Calculated properties

V2W (Fd-3m) / PBEsol / density of states within about 0.4 eV of the Fermi level 0.671 states/eV per atom
MgIr3 (I4/mmm), point defect H_i^×, calculated in a cell of 32 atoms / r²SCAN+SOC / density of states within about 0.4 eV of the Fermi level 0.618 states/eV per atom
Ti3Zn3N (Fd-3m), point defect Sn_Ti, substitution level 1/12 / r2SCAN / density of states within about 0.4 eV of the Fermi level 0.612 states/eV per atom
Hf3ZrMo4Si4 (Pm) / r²SCAN+SOC / density of states within about 0.4 eV of the Fermi level 0.414 states/eV per atom
Al2B4SbAs5 (Cm) / PBEsol / density of states within about 0.4 eV of the Fermi level 0.157 states/eV per atom
Hf2Fe2Ir4Co3NiGa4 (Fmm2) / BEEF-vdW / density of states within about 0.4 eV of the Fermi level 0.501 states/eV per atom / spin polarisation near the Fermi level -39.03 % / largest spin moment on one atom 2.663 μB
YFe2O4 (P2/m), point defect Ga_Fe, substitution level 1/8 / PBEsol (remark: doubtful: the moment doesn't fit the electron count, so bands are partly filled on this k-mesh) / density of states within about 0.4 eV of the Fermi level 0.446 states/eV per atom / spin polarisation near the Fermi level -7.65 % / net spin moment of the cell 3.895 μB / largest spin moment on one atom 3.466 μB
Al8C3N4 (R-3m) / v2-sregTM / density of states within about 0.4 eV of the Fermi level 0.087 states/eV per atom
Zr2VCN2 (P3m1), Fe substituting for V, 1 in 4 / v2-sregTM / density of states within about 0.4 eV of the Fermi level 0.275 states/eV per atom / spin polarisation near the Fermi level -2.43 % / net spin moment of the cell 3.136 μB / largest spin moment on one atom 1.663 μB
Nb3Rh (P4/mmm), neutral Nb vacancy (next to 8 Nb), 32-atom cell / HSE06 / density of states within about 0.4 eV of the Fermi level 0.673 states/eV per atom
Hf2RhAl3 (R-3m), Ge substituting for Al, 16.7% Ge / HSE06 / density of states within about 0.4 eV of the Fermi level 0.497 states/eV per atom
HfTiSn (P63/mmc) / TM / density of states within about 0.4 eV of the Fermi level 0.812 states/eV per atom
Pt4GaSi (P4/mmm) / PBEsol / density of states within about 0.4 eV of the Fermi level 0.197 states/eV per atom
Ga2Al6N7P (P3m1) / HSE06 / density of states within about 0.4 eV of the Fermi level 0.049 states/eV per atom
Hf5NbPd4Al6 (Amm2) / HSE06 / density of states within about 0.4 eV of the Fermi level 0.419 states/eV per atom
Ti2Co3Ni (R-3m), point defect Mo_Ti, substitution level 1/8 / MVS (remark: doubtful: the cells may be in different spin or electronic states, so their differences needn't come from the stated change) / density of states within about 0.4 eV of the Fermi level 1.080 states/eV per atom